First-principles data

Q: What does rev-vdW-DF2 on r2SCAN+rVV10 geometries give for the reaction Si-N + H2O → Si-OH + H-N of one molecule with one Si-N bond in amorphous SiOCN containing 11 atomic percent hydrogen (modeled as Si40O40N18C10H14) (avg. over 3 typical bond sites) (remark: the same calculation in r2SCAN+rVV10 missed its lab check on reaction energies; the glass is a bond-switching model; at some sites the attacked bond doesn't fully break; at some sites it includes a lasting rearrangement of the glass)?
A: The ΔEr with respect to the isolated gas molecule and the empty glass host (exothermic if < 0) is 0.80 eV.